the gas-phase protolysis MgCp2 + HI → MgCpI + CpH / transition-state theory with Eckart tunneling on PW6B95-D3(BJ)//ωB97X-D3(BJ) (remark: the same calculation in ωB97M-V missed its lab check on rates) / log10(k∞/cm³ molecule⁻¹ s⁻¹) at 100 °C -16.8 / log10(k∞/cm³ molecule⁻¹ s⁻¹) at 200 °C -15.9 / log10(k∞/cm³ molecule⁻¹ s⁻¹) at 300 °C -15.3 / log10(k∞/cm³ molecule⁻¹ s⁻¹) at 400 °C -14.9
the gas-phase protolysis Nb(NH2)F4 + NH3 → Nb(NH2)2F3 + HF / transition-state theory with Eckart tunneling on PW6B95-D3(BJ)//ωB97X-D3(BJ) (remark: the same calculation in ωB97M-V missed its lab check on rates) / log10(k∞/cm³ molecule⁻¹ s⁻¹) at 100 °C -22.0 / log10(k∞/cm³ molecule⁻¹ s⁻¹) at 200 °C -20.1 / log10(k∞/cm³ molecule⁻¹ s⁻¹) at 300 °C -18.8 / log10(k∞/cm³ molecule⁻¹ s⁻¹) at 400 °C -17.9
gas-phase oxidative-addition pathway from Pt(CH2CHCH2)2 + CH4 to PtH(CH2CHCH2)2(CH3) / transition-state theory with Eckart tunneling on CCSD(T)//ωB97X-D3(BJ) (remark: the same calculation in ωB97M-V missed its lab check on rates; may be far slower at low pressure; its basis overbinds saddles with such heavy atoms, so the barrier is probably too low) / log10(k∞/cm³ molecule⁻¹ s⁻¹) at 100 °C -37.1 / log10(k∞/cm³ molecule⁻¹ s⁻¹) at 200 °C -31.9 / log10(k∞/cm³ molecule⁻¹ s⁻¹) at 300 °C -28.4 / log10(k∞/cm³ molecule⁻¹ s⁻¹) at 400 °C -26.0
gas-phase reaction Hf(MeCp)2(CH3)2 + SiH(NH2)3 → HfH(MeCp)(CH3)2 + Si(NH2)3(cyclo[C(CH3)CHCHCHCH]), second reactant: a molecular model of a hydride on nitride; surface modeled: silicon nitride / transition-state theory with Eckart tunneling on r2SCAN-D4//ωB97X-D3(BJ) (remark: not checked against measurements; another of the model's groups binds in the highest saddle, which may lie too low) / log10(k∞/cm³ molecule⁻¹ s⁻¹) at 100 °C -38.5 / log10(k∞/cm³ molecule⁻¹ s⁻¹) at 200 °C -34.0 / log10(k∞/cm³ molecule⁻¹ s⁻¹) at 300 °C -31.0 / log10(k∞/cm³ molecule⁻¹ s⁻¹) at 400 °C -28.9
the gas-phase oxidative addition Ru(cod)(CO)2 + CH3OH → RuH(CH3O)(cod)(CO)2, cod: 1,5-cyclooctadiene / transition-state theory with Eckart tunneling on PW6B95-D3(BJ)//ωB97X-D3(BJ) (remark: the same calculation in ωB97M-V missed its lab check on rates; may be far slower at low pressure) / log10(k∞/cm³ molecule⁻¹ s⁻¹) at 100 °C -26.2 / log10(k∞/cm³ molecule⁻¹ s⁻¹) at 200 °C -24.0 / log10(k∞/cm³ molecule⁻¹ s⁻¹) at 300 °C -22.5 / log10(k∞/cm³ molecule⁻¹ s⁻¹) at 400 °C -21.4
vapor-phase conversion of SiBr(CH3)3 and Al(CH3)3 into Si(CH3)4 and Al(CH3)2Br by exchange of ligands / transition-state theory with Eckart tunneling on r2SCAN-D4//ωB97X-D3(BJ) (remark: not checked against measurements) / log10(k∞/cm³ molecule⁻¹ s⁻¹) at 100 °C -28.1 / log10(k∞/cm³ molecule⁻¹ s⁻¹) at 200 °C -25.4 / log10(k∞/cm³ molecule⁻¹ s⁻¹) at 300 °C -23.6 / log10(k∞/cm³ molecule⁻¹ s⁻¹) at 400 °C -22.3
the gas-phase protolysis WCl6 + HBr → WBrCl5 + HCl / transition-state theory with Eckart tunneling on ωB97M-V//ωB97X-D3(BJ) (remark: this method missed its lab check on rates) / log10(k∞/cm³ molecule⁻¹ s⁻¹) at 100 °C -28.5 / log10(k∞/cm³ molecule⁻¹ s⁻¹) at 200 °C -25.1 / log10(k∞/cm³ molecule⁻¹ s⁻¹) at 300 °C -22.8 / log10(k∞/cm³ molecule⁻¹ s⁻¹) at 400 °C -21.2
gas-phase abstraction Cu(P(CH3)3)Cp + NH2 → Cu(P(CH2)(CH3)2)Cp + NH3 / transition-state theory with Eckart tunneling on PW6B95-D3(BJ)//ωB97X-D3(BJ) (remark: not checked against measurements; overstated, as the saddle lies below the reactants) / log10(k∞/cm³ molecule⁻¹ s⁻¹) at 100 °C -12.4 / log10(k∞/cm³ molecule⁻¹ s⁻¹) at 200 °C -12.7 / log10(k∞/cm³ molecule⁻¹ s⁻¹) at 300 °C -12.8 / log10(k∞/cm³ molecule⁻¹ s⁻¹) at 400 °C -12.9
the gas-phase protolysis SiCl3NH2 + NH3 → SiCl2(NH2)2 + HCl / transition-state theory with Eckart tunneling on CCSD(T)//ωB97X-D3(BJ) (remark: the same calculation in ωB97M-V missed its lab check on rates) / log10(k∞/cm³ molecule⁻¹ s⁻¹) at 100 °C -20.1 / log10(k∞/cm³ molecule⁻¹ s⁻¹) at 200 °C -18.9 / log10(k∞/cm³ molecule⁻¹ s⁻¹) at 300 °C -18.0 / log10(k∞/cm³ molecule⁻¹ s⁻¹) at 400 °C -17.4
protolytic elimination of H2 from SiH2Cl2 + PH3 to form PH2SiHCl2 in the gas phase / transition-state theory with Eckart tunneling on r2SCAN-D4//ωB97X-D3(BJ) (remark: the same calculation in ωB97M-V missed its lab check on rates) / log10(k∞/cm³ molecule⁻¹ s⁻¹) at 100 °C -40.7 / log10(k∞/cm³ molecule⁻¹ s⁻¹) at 200 °C -35.2 / log10(k∞/cm³ molecule⁻¹ s⁻¹) at 300 °C -31.4 / log10(k∞/cm³ molecule⁻¹ s⁻¹) at 400 °C -28.7
the gas-phase protolysis AlH(CH3CH(CH3)O)(CH3) + H2 → AlH2(CH3CH(CH3)O) + CH4 / transition-state theory with Eckart tunneling on PBE0-D3(BJ)//ωB97X-D3(BJ) (remark: the same calculation in ωB97M-V missed its lab check on rates) / log10(k∞/cm³ molecule⁻¹ s⁻¹) at 100 °C -27.6 / log10(k∞/cm³ molecule⁻¹ s⁻¹) at 200 °C -24.4 / log10(k∞/cm³ molecule⁻¹ s⁻¹) at 300 °C -22.3 / log10(k∞/cm³ molecule⁻¹ s⁻¹) at 400 °C -20.7
protolytic elimination of CH4 from Ti(CH3)Cl3 + HCOOH to form Ti(HCOO)Cl3 in the gas phase / transition-state theory with Eckart tunneling on r2SCAN-D4//ωB97X-D3(BJ) (remark: the same calculation in ωB97M-V missed its lab check on rates) / log10(k∞/cm³ molecule⁻¹ s⁻¹) at 100 °C -16.0 / log10(k∞/cm³ molecule⁻¹ s⁻¹) at 200 °C -15.9 / log10(k∞/cm³ molecule⁻¹ s⁻¹) at 300 °C -15.7 / log10(k∞/cm³ molecule⁻¹ s⁻¹) at 400 °C -15.6
gas-phase protolysis Co(EtCp)2 + N2H4 → Co(NH2NH)(EtCp) + EtCpH, EtCpH: 1-ethylcyclopentadiene / transition-state theory with Eckart tunneling on r2SCAN-D4//ωB97X-D3(BJ) (remark: the same calculation in ωB97M-V missed its lab check on rates) / log10(k∞/cm³ molecule⁻¹ s⁻¹) at 100 °C -28.2 / log10(k∞/cm³ molecule⁻¹ s⁻¹) at 200 °C -25.3 / log10(k∞/cm³ molecule⁻¹ s⁻¹) at 300 °C -23.5 / log10(k∞/cm³ molecule⁻¹ s⁻¹) at 400 °C -22.1
vapor-phase conversion of NbH3F2 and SiH4 into NbH4F and SiH3F by exchange of ligands / transition-state theory with Eckart tunneling on CCSD(T)//ωB97X-D3(BJ) (remark: not checked against measurements; its basis overbinds saddles with such heavy atoms, so the barrier is probably too low) / log10(k∞/cm³ molecule⁻¹ s⁻¹) at 100 °C -26.2 / log10(k∞/cm³ molecule⁻¹ s⁻¹) at 200 °C -23.5 / log10(k∞/cm³ molecule⁻¹ s⁻¹) at 300 °C -21.7 / log10(k∞/cm³ molecule⁻¹ s⁻¹) at 400 °C -20.5
the gas-phase oxidative addition Ir(hfac)(CO) + CH3OH → IrH(CH3O)(hfac)(CO), hfac: hexafluoroacetylacetonate / transition-state theory with Eckart tunneling on r2SCAN-D4//ωB97X-D3(BJ) (remark: the same calculation in ωB97M-V missed its lab check on rates; overstated, as the saddle lies below the reactants; may be far slower at low pressure) / log10(k∞/cm³ molecule⁻¹ s⁻¹) at 100 °C -9.4 / log10(k∞/cm³ molecule⁻¹ s⁻¹) at 200 °C -9.3 / log10(k∞/cm³ molecule⁻¹ s⁻¹) at 300 °C -9.3 / log10(k∞/cm³ molecule⁻¹ s⁻¹) at 400 °C -9.4
reaction of SiH3N(CH3)2 with Si2Cl6 to form SiH3SiCl3 and SiCl3N(CH3)2 in the gas phase / transition-state theory with Eckart tunneling on PBE0-D3(BJ)//ωB97X-D3(BJ) (remark: not checked against measurements) / log10(k∞/cm³ molecule⁻¹ s⁻¹) at 100 °C -32.6 / log10(k∞/cm³ molecule⁻¹ s⁻¹) at 200 °C -29.2 / log10(k∞/cm³ molecule⁻¹ s⁻¹) at 300 °C -26.9 / log10(k∞/cm³ molecule⁻¹ s⁻¹) at 400 °C -25.3
reaction of Al(CH3)3 with Si2Cl6 to form Al(SiCl3)(CH3)2 and SiCl3CH3 in the gas phase / transition-state theory with Eckart tunneling on PW6B95-D3(BJ)//ωB97X-D3(BJ) (remark: not checked against measurements) / log10(k∞/cm³ molecule⁻¹ s⁻¹) at 100 °C -27.3 / log10(k∞/cm³ molecule⁻¹ s⁻¹) at 200 °C -24.8 / log10(k∞/cm³ molecule⁻¹ s⁻¹) at 300 °C -23.1 / log10(k∞/cm³ molecule⁻¹ s⁻¹) at 400 °C -21.9
the gas-phase protolysis SiHCl3 + CH3C(O)OH → SiCl3OC(CH3)(O) + H2 / transition-state theory with Eckart tunneling on PW6B95-D3(BJ)//ωB97X-D3(BJ) (remark: the same calculation in ωB97M-V missed its lab check on rates) / log10(k∞/cm³ molecule⁻¹ s⁻¹) at 100 °C -26.2 / log10(k∞/cm³ molecule⁻¹ s⁻¹) at 200 °C -23.9 / log10(k∞/cm³ molecule⁻¹ s⁻¹) at 300 °C -22.3 / log10(k∞/cm³ molecule⁻¹ s⁻¹) at 400 °C -21.2
gas-phase abstraction Sc(Me-amd)3 + H → Sc(CH3NC(CH3)NCH2)(Me-amd)2 + H2, Me-amd: N,N'-dimethylacetamidinate / transition-state theory with Eckart tunneling on r2SCAN-D4//ωB97X-D3(BJ) (remark: not checked against measurements) / log10(k∞/cm³ molecule⁻¹ s⁻¹) at 100 °C -8.7 / log10(k∞/cm³ molecule⁻¹ s⁻¹) at 200 °C -8.8 / log10(k∞/cm³ molecule⁻¹ s⁻¹) at 300 °C -8.9 / log10(k∞/cm³ molecule⁻¹ s⁻¹) at 400 °C -9.0
protolytic elimination of HBr from W(OH)2Br3 + H2O to form W(OH)3Br2 in the gas phase / transition-state theory with Eckart tunneling on r2SCAN-D4//ωB97X-D3(BJ) (remark: the same calculation in ωB97M-V missed its lab check on rates; strong spin-orbit coupling is left out) / log10(k∞/cm³ molecule⁻¹ s⁻¹) at 100 °C -14.6 / log10(k∞/cm³ molecule⁻¹ s⁻¹) at 200 °C -14.4 / log10(k∞/cm³ molecule⁻¹ s⁻¹) at 300 °C -14.2 / log10(k∞/cm³ molecule⁻¹ s⁻¹) at 400 °C -14.1
gas-phase silylation Sc(Me-amd)Cp2 + SiH4 → Sc(Me-amd)(SiH3)Cp + CpH, Me-amd: N,N'-dimethylacetamidinate / transition-state theory with Eckart tunneling on PW6B95-D3(BJ)//ωB97X-D3(BJ) (remark: not checked against measurements) / log10(k∞/cm³ molecule⁻¹ s⁻¹) at 100 °C -38.4 / log10(k∞/cm³ molecule⁻¹ s⁻¹) at 200 °C -33.2 / log10(k∞/cm³ molecule⁻¹ s⁻¹) at 300 °C -29.8 / log10(k∞/cm³ molecule⁻¹ s⁻¹) at 400 °C -27.4
reaction of Ti(CH3)Cl3 with Si2Cl6 to form Ti(SiCl3)(CH3)Cl2 and SiCl4 in the gas phase / transition-state theory with Eckart tunneling on PW6B95-D3(BJ)//ωB97X-D3(BJ) (remark: not checked against measurements) / log10(k∞/cm³ molecule⁻¹ s⁻¹) at 100 °C -42.3 / log10(k∞/cm³ molecule⁻¹ s⁻¹) at 200 °C -36.8 / log10(k∞/cm³ molecule⁻¹ s⁻¹) at 300 °C -33.1 / log10(k∞/cm³ molecule⁻¹ s⁻¹) at 400 °C -30.5
reaction of SiH2I2 with SiHCl3 to form SiHI2SiCl3 and H2 in the gas phase / transition-state theory with Eckart tunneling on PW6B95-D3(BJ)//ωB97X-D3(BJ) (remark: not checked against measurements) / log10(k∞/cm³ molecule⁻¹ s⁻¹) at 100 °C -50.2 / log10(k∞/cm³ molecule⁻¹ s⁻¹) at 200 °C -42.8 / log10(k∞/cm³ molecule⁻¹ s⁻¹) at 300 °C -37.9 / log10(k∞/cm³ molecule⁻¹ s⁻¹) at 400 °C -34.4
protolytic elimination of H2 from SiHCl2NH2 + NH3 to form SiCl2(NH2)2 in the gas phase / transition-state theory with Eckart tunneling on CCSD(T)//ωB97X-D3(BJ) (remark: the same calculation in ωB97M-V missed its lab check on rates) / log10(k∞/cm³ molecule⁻¹ s⁻¹) at 100 °C -33.3 / log10(k∞/cm³ molecule⁻¹ s⁻¹) at 200 °C -29.4 / log10(k∞/cm³ molecule⁻¹ s⁻¹) at 300 °C -26.8 / log10(k∞/cm³ molecule⁻¹ s⁻¹) at 400 °C -24.9